Simulation summary

Task: estimate the HSE result for GaAgAu₂Sc₄ [R3̄m].
Answer: D(E) averaged from about 0.2 eV below to about 0.2 eV above EF 0.485 states/eV per atom

Task: estimate the PBEsol+D3(BJ) result for a (110) thin film of AgAuCaSr (around 8 Å in thickness).
Answer: D(E) averaged from about 0.2 eV below to about 0.2 eV above EF 0.658 states/eV per atom

Q: What does HSE give for the (101̄0) facet of Al₃NiPt₂Hf₃ [P6̄2m] (d_slab = 12.2 Å) (remark: doubtful)?
A: The D(E) averaged from about 0.2 eV below to about 0.2 eV above EF is 0.391 states/eV per atom.

Q: What does LDA give for the (0001) facet of Pd₃Hf [R3̄m] (d_slab = 11.5 Å)?
A: The D(E) averaged from about 0.2 eV below to about 0.2 eV above EF is 0.249 states/eV per atom.

Task: estimate the r2SCAN+D3(BJ)-ATM result for Cu₂NbZr₃ [P4/mmm].
Answer: D(E) averaged from about 0.2 eV below to about 0.2 eV above EF 1.170 states/eV per atom

Task: estimate the HSE result for the (100) facet of PdLaSi [I4₁md] (d_slab = 8.5 Å).
Answer: D(E) averaged from about 0.2 eV below to about 0.2 eV above EF 0.403 states/eV per atom

Q: What does r2SCAN+rVV10 give for the (001) surface of IrNi [I41/amd] (11.2 Å film)?
A: The D(E) averaged from about 0.2 eV below to about 0.2 eV above EF is 1.393 states/eV per atom.

Task: estimate the r²SCAN result for the (110) surface of YSc4Pd5 [P4/mmm] (7.0 Å film).
Answer: D(E) averaged from about 0.2 eV below to about 0.2 eV above EF 0.641 states/eV per atom

Q: What does r²SCAN give for the (101̄0) facet of Al₃MnZr₃Si₂ [P6̄2m] (d_slab = 5.7 Å)?
A: The D(E) averaged from about 0.2 eV below to about 0.2 eV above EF is 0.574 states/eV per atom.

Task: estimate the r²SCAN result for the (001) facet of ordered Zr₀.₅Ti₀.₅N [I4₁/amd] (d_slab = 6.6 Å).
Answer: D(E) averaged from about 0.2 eV below to about 0.2 eV above EF 0.435 states/eV per atom

Task: estimate the HSE result for the (100) facet of AlRuZr [Cmcm] (d_slab = 6.1 Å).
Answer: D(E) averaged from about 0.2 eV below to about 0.2 eV above EF 0.458 states/eV per atom

Task: estimate the GAM result for the (100) facet of CoHfSi₂ [Cmcm] (d_slab = 9.3 Å).
Answer: D(E) averaged from about 0.2 eV below to about 0.2 eV above EF 0.590 states/eV per atom

Task: estimate the r²SCAN result for the (110) surface of LaSc2Al3 [P4/mmm] (7.3 Å film).
Answer: D(E) averaged from about 0.2 eV below to about 0.2 eV above EF 0.963 states/eV per atom

Task: estimate the r2SCAN+SOC result for the (110) facet of W₅Ta [C2/m] (d_slab = 6.0 Å).
Answer: D(E) averaged from about 0.2 eV below to about 0.2 eV above EF 0.737 states/eV per atom

Task: estimate the LDA result for the (100) facet of Ni₃Sr₂ [Immm] (d_slab = 4.2 Å).
Answer: D(E) averaged from about 0.2 eV below to about 0.2 eV above EF 1.938 states/eV per atom

Q: What does r²SCAN give for the (110) facet of Au₅Ta [P4/mmm] (d_slab = 4.1 Å)?
A: The D(E) averaged from about 0.2 eV below to about 0.2 eV above EF is 0.513 states/eV per atom.

Q: What does HISS give for the (10-10) surface of InAl2C [P63/mmc] (13.5 Å film)?
A: The D(E) averaged from about 0.2 eV below to about 0.2 eV above EF is 0.181 states/eV per atom.

Q: What does r²SCAN give for PtScMg [P6̄2m]?
A: The D(E) averaged from about 0.2 eV below to about 0.2 eV above EF is 0.724 states/eV per atom.

Task: estimate the optB88-vdW result for a (110) film of YScIrZn (about 10 Å thick, with Hf for the outermost Sc).
Answer: D(E) averaged from about 0.2 eV below to about 0.2 eV above EF 0.697 states/eV per atom

Q: What does HSE give for the (100) surface of Pd8Cu2In [C2/m] (19.8 Å film)?
A: The D(E) averaged from about 0.2 eV below to about 0.2 eV above EF is 0.444 states/eV per atom.

Task: estimate the r2SCAN+SOC result for the (100) facet of Ga₂Cu₂Y [P4/nmm] (d_slab = 4.0 Å).
Answer: D(E) averaged from about 0.2 eV below to about 0.2 eV above EF 0.693 states/eV per atom

Q: What does LDA give for AlGa₂Ni₃ [P3̄m1]?
A: The D(E) averaged from about 0.2 eV below to about 0.2 eV above EF is 0.432 states/eV per atom.

Task: estimate the HSE result for Au₆SrBa₂ [P6/mmm].
Answer: D(E) averaged from about 0.2 eV below to about 0.2 eV above EF 0.274 states/eV per atom

Task: estimate the HSE result for the (100) facet of Pd₂Ge₃ [Pnma] (d_slab = 8.4 Å) (remark: doubtful).
Answer: D(E) averaged from about 0.2 eV below to about 0.2 eV above EF 0.591 states/eV per atom